First-principles data

crystal & system & theory & remark & activation barrier from the adsorbed reactant [eV] \\
\hline
reaction Ir(CH2CHCHCH2)(Cp)* → Ir(CH2CHCHCH2)* + (Cp)* on Ir(211) precovered with 7.7 O per nm² & lateral cell area: 1.82 nm² & RPBE//rev-vdW-DF2 & the barrier may be too high, as the path starts above the reactants' lowest state; DFT didn't follow the whole path; the reactant is unbound in this method, so this means little & 2.75 \\